DFT results

We ran r2SCAN+rVV10//rev-vdW-DF2 on the reaction BH3* → BH2* + H* on Mo(110) precovered with 5.3 Cl per nm² (1.12 nm² cell) (remark: the same calculation in rev-vdW-DF2 missed its lab check on clean surfaces' barriers; the layer rearranges into a higher form than its reference, and a lower one may exist) and found that its reverse activation energy relative to the separately adsorbed products is 0.63 eV.

We ran r2SCAN+rVV10//rev-vdW-DF2 on the reaction HI* → H* + I* on Al-terminated θ-CuAl2(001) precovered with 13.7 O per nm² (lateral cell area: 1.46 nm²) (remark: the same calculation in rev-vdW-DF2 missed its lab check on clean surfaces' barriers; the surface itself rearranges; the layer rearranges into a lower form than its reference; the layer has a lower arrangement that the search missed; the barrier may be far too high, as the path may not begin at the reactant's lowest pose; the saddle has no imaginary mode on a rigid slab; counts from the reactant's rearranged layer; the top may be too high, as its layer is in a higher form than the reactant's; may include a further rebuilding of the surface; the saddle is mainly another motion than the bond's breaking) and found that its reverse activation energy relative to the separately adsorbed products is 3.57 eV.

We ran rev-vdW-DF2 on the dissociation of adsorbed SiH2Cl2 into adsorbed SiH2Cl and Cl on Co/Si-terminated CoSi(100) with 20.5 preadsorbed Co atoms per nm² (lateral cell area: 1.17 nm²) (remark: this method missed its lab check on clean surfaces' barriers; an adsorbed state may be short-lived; the saddle is mainly another motion than the bond's breaking; further bonds break past the saddle) and found that its reverse activation energy relative to the separately adsorbed products is 2.47 eV.

When HCl(a) → Cl(a) + H(a) on the Rh(111) surface predosed with nitrogen to a coverage of 6.0 atoms/nm² (lateral cell area: 1.01 nm²) is calculated with optB88-vdW//rev-vdW-DF2 (remark: the same calculation in rev-vdW-DF2 missed its lab check on clean surfaces' barriers; the layer rearranges into a lower form than its reference; the layer has a lower arrangement that the search missed), the reverse activation energy relative to the separately adsorbed products is 0.64 eV.

When the reaction OH* → H* + O* on Si-terminated tetragonal MoSi2(112) precovered with 14.5 O per nm² (lateral cell area: 1.24 nm²) is calculated with optB88-vdW//rev-vdW-DF2 (remark: the same calculation in rev-vdW-DF2 missed its lab check on clean surfaces' barriers; the surface itself rearranges; the layer has a lower arrangement that the search missed; counts from the reactant's rearranged layer; the top may be too high, as its layer is in a higher form than the reactant's; may include a further rebuilding of the surface), the reverse activation energy relative to the separately adsorbed products is 1.76 eV.

When the reaction Ru(C6H6)(tmm)* → Ru(CH2C(CH)CH2)(C6H6)* + H* on Ru(0001) precovered with 12.6 O per nm² (1.59 nm² cell, tmm: trimethylenemethane) is calculated with optB88-vdW//rev-vdW-DF2 (remark: the same calculation in rev-vdW-DF2 missed its lab check on clean surfaces' barriers; the barrier may be too low, as DFT didn't follow the whole path), the reverse activation energy relative to the separately adsorbed products is 0.90 eV.

When the reaction AlH(CH3)2* → Al(CH3)2* + H* on Al/Ni-terminated NiAl(110) precovered with 12.8 Al per nm² (0.94 nm² cell) is calculated with optB88-vdW//rev-vdW-DF2 (remark: the same calculation in rev-vdW-DF2 missed its lab check on clean surfaces' barriers; an adsorbed state may be short-lived; the surface itself rearranges; the top lies below the separated reactants or products), the reverse activation energy relative to the separately adsorbed products is -0.06 eV.

We ran optB88-vdW//rev-vdW-DF2 on the reaction IrF* → Ir* + F* on Ir(211) precovered with 7.3 CO per nm² (lateral cell area: 1.09 nm²) (remark: the same calculation in rev-vdW-DF2 missed its lab check on clean surfaces' barriers; the layer rearranges into a lower form than its reference; the layer has a lower arrangement that the search missed) and found that its reverse activation energy relative to the separately adsorbed products is 0.22 eV.